Computed values

Pd2Se3S (No. 7) / DFT-LDA (remark: doubtful) / average DOS within approximately ±0.4 eV of the Fermi level 0.257 states/eV per atom
W2MoReSe8 (No. 156), 6 GPa / PBE+D3(BJ) / average DOS within approximately ±0.4 eV of the Fermi level 0.240 states/eV per atom / maximum local spin moment 0.000 μB